| Crystal | Space group | Method | Bulk modulus B<sub>0</sub> [GPa] | experiment |
|---|---|---|---|---|
| PbAt2 | Cmc21 | r2SCAN+rVV10 | 15 | - |
| AgCuZn<sub>2</sub> | I-4m2, tetragonal | PBEsol | 123 | - |
| TaAlCo2Cu2 | Imm2 | EAM (force field) | 146 | - |
| CSbTi<sub>2</sub> | P6<sub>3</sub>/mmc, hexagonal | PBEsol | 152 | - |
| GaIn<sub>2</sub>Pt<sub>5</sub> | Pbam, orthorhombic | r2SCAN | 185 | - |
| Hf2Rh2Au | P4/mbm | MACE-MPA-0 (machine-learned potential) | 147 | - |
| cubic antiperovskite OSnSr<sub>3</sub> | - | AM05 | 47 | - |
| SrCa2Zn2 | I4/mmm | MACE-MPA-0 (machine-learned potential) | 24 | - |
| MoN<sub>6</sub>Nb<sub>5</sub> | P-31m, trigonal | PET-MAD-S 1.6 (machine-learned potential) | 289 | - |
| NiSbSn | R-3m, rhombohedral | MACE-MPA-0 (machine-learned potential) | 84 | - |
| Al<sub>2</sub>GaNiRh<sub>2</sub>Ti<sub>3</sub> | Amm2, orthorhombic | PBEsol | 170 | - |
| Co4Pd5Ni4 | I4/m | EAM (force field) | 166 | - |
| As<sub>3</sub>Na<sub>2</sub>Pb<sub>4</sub>Rb<sub>2</sub>Sb | Cm, monoclinic | PET-MAD-S 1.6 (machine-learned potential) | 23 | - |
| magnesium polonide (MgPo) | F-43m, cubic | HSE06 | 32 | - |
| Cd<sub>2</sub>Mg<sub>2</sub>SeTe<sub>3</sub> | C2, monoclinic | HSE06 | 41 | - |
| CsCdAs | P4/nmm | r2SCAN | 22 | - |
| Nb5Mo4Cu | P4/mmm | PBEsol | 219 | - |
| AlGaOSc<sub>6</sub> | F-43m, cubic | SevenNet-0 (machine-learned potential) | 110 | - |
| Ga3SiCN3 | Pm | r2SCAN | 203 | - |
| Al<sub>3</sub>Ir<sub>2</sub>La<sub>2</sub> | C2/m, monoclinic | PET-OMAD-S (machine-learned potential) | 100 | - |
| galena (lead sulfide) | - | rev-vdW-DF2 | 53 | bulk modulus 59.3 GPa (galena) |
| Pd3Ge4 | R-3m | MACE-MPA-0 (machine-learned potential) | 101 | - |
| MgZnSiO4 | Imma | SevenNet-0 (machine-learned potential) | 157 | - |
| Ba<sub>2</sub>LaO<sub>3</sub> | Immm, orthorhombic | SevenNet-0 (machine-learned potential) | 64 | - |
| Ag<sub>5</sub>Pt<sub>3</sub> | Cmmm, orthorhombic | SevenNet-l3i5 (machine-learned potential) | 133 | - |
| GeSi<sub>2</sub>Sn<sub>3</sub> | Cm, monoclinic | PBEsol | 58 | - |
| Br<sub>2</sub>INa | P6<sub>3</sub>/mmc, hexagonal | PET-OMat-S (machine-learned potential) | 11 | - |
| AsMn<sub>2</sub>PPt<sub>10</sub> | I4/mmm, tetragonal | SevenNet-l3i5 (machine-learned potential) | 178 | - |
| CrRu<sub>5</sub> | Cm, monoclinic | r2SCAN | 327 | - |
| RbKCdSi | Amm2 | r2SCAN | 17 | - |
| CaNNiP | P4/nmm, tetragonal | PBEsol | 130 | - |
| Al<sub>2</sub>GaIr<sub>2</sub>La<sub>2</sub> | C2/m, monoclinic | PBEsol | 106 | - |